Calculated properties

Calculations on tetragonal Pd₇Mo(1 0 0) surface (I4/mmm) (3.9 Å film) with r²SCAN+SOC yield an electronic density of states near the Fermi level (within about 0.2 eV) of 0.838 states/eV per atom. With TPSSh, we obtain for Si_C in monoclinic cadmium oxalate (CdC₂O₄) (P2₁/c) (8.33% Si) a calculated widest gap in the density of states around EF of 3.645 eV and a calculated HOMO-LUMO energy gap ΔEHL of 3.645 eV. With DFT-PBEsol, we obtain for Sn substituting for In (site 3 of 5) in In5GaP2Sb4 (P1) (1 in 10) a substitution energy E_sub of 0.52 eV. Calculations on monoclinic Al₅Cu₃(1 0 0) surface (C2/m) (9.2 Å film) with MS-PBEl yield a WF of 4.30 eV. Calculations on orthorhombic GaAlIn₂NAs₃ (Aem2) with PET-OMat-S (machine-learned potential) yield a cell volume per atom of 22.6 Å³/atom. With DFT-PBEsol, we obtain for rhombohedral Zn₂CdS₃ (R3m) a heat of formation of -0.74 eV/atom. With DFT (r2SCAN), we obtain for Hᵢ⁰ in tetragonal Pt₃CrY₂Si₄ (P4̄m2) (30-atom cell, from the pure elements) a formation energy of 0.07 eV. Calculations on a two-dimensional structure of Sn₄SSe₇ with optB86b-vdW (remark: doubtful) yield an electron affinity (EA) of 5.36 eV. Calculations on ZrW2Cr3N6 (P312) with PBEsol+DMFT yield a maximum dynamically screened moment of a d shell in the paramagnetic state of 1.364 μB, a max. instantaneous d moment of 2.226 μB and a quasiparticle mass enhancement factor m*/mb of 2.022. With hybrid DFT (HSE06), we obtain for tetragonal InCd₆CuO₈ (P4̄2m) an electronic density of states near the Fermi level (within about 0.4 eV) of 0.124 states/eV per atom, a spin polarisation in the vicinity of the Fermi level of -48.15 % and a maximum site-projected spin moment of 0.689 μB. With DFT (r2SCAN), we obtain for hexagonal AlPtHf(101̄0) surface (P6̄2m) (18.4 Å film) a surface formation energy of 2.25 J/m2. Calculations on cubic Ag₂YLa (Fm3̄m) with DFT-PBEsol yield a c44 of 25.25 GPa, a polycrystalline Poisson's ratio ν (Hill average) of 0.359, an isotropic aggregate VP of 3.531 km s⁻¹, a vt (polycrystal) of 1.656 km s⁻¹ and a θD from the mean sound velocity of 190.2 K. With hybrid DFT (HSE06), we obtain for Cu substituting for Mg in Mg2AuAg (P4/mmm) (1 in 16) a substitution energy E_sub of 0.80 eV. With hybrid DFT (HSE06), we obtain for hexagonal Tl₃OAt(112̄0) surface (P6₃/mmc) (10.8 Å film) a mean NN distance of 2.752 Å, a slab thickness d between the centres of the outermost atoms of 10.59 Å and a minimum interatomic distance of 2.486 Å. Calculations on V_Ni⁰ in orthorhombic Ni₂PO₅ (Fddd) (32-atom cell) with DFT (LDA) yield an electronic density of states near the Fermi level (within about 0.4 eV) of 0.432 states/eV per atom, a M_tot per cell of 0.048 μB and a maximum site-projected spin moment of 1.251 μB. With HISS, we obtain for the (10-10) surface of Ca2Cu3Ga (P63/mmc) (13.8 Å film) a calculated energy band gap of 0.00 eV. With hybrid DFT (HSE06), we obtain for tetragonal Zn₂SeTe (I4̄2d) a calculated energy band gap of 2.13 eV. Experimentally, ZnSe0.5Te0.5 (alloy, F-43m) has a band gap of 2.12 eV. Calculations on P substituting for S in V5S4 (I4/m) (1 in 12) with PET-OMAD-S (machine-learned potential) yield a substitution energy E_sub of 0.47 eV. Calculations on Zr2NbAg (P4/mmm) with DFT-PBEsol yield a K0 of 119 GPa. With SCAN+rVV10, we obtain for Cd_Sn (10-fold site) in hexagonal Sn₃Pt₂ (P6₃/mmc) (16.7% Cd) an electronic density of states near the Fermi level (within about 0.4 eV) of 0.288 states/eV per atom. Calculations on the (001) surface of HfPtPd2 (Cmcm) (9.2 Å film) with hybrid DFT (HSE06) yield a WF of 4.87 eV. Calculations on cubic Tl₂PdCl₆(1 1 1) surface (Fm3̄m) (11.2 Å film) with rSCAN yield an electron affinity (EA) of 5.82 eV. With r²SCAN+rVV10, we obtain for orthorhombic PtHfGe(0 0 1) surface (Pnma) (11.5 Å film) a surface formation energy of 2.44 J/m2. Calculations on tetragonal HgBeS₂ (I4̄2d) with hybrid DFT (HSE06) yield a heat of formation of -0.66 eV/atom.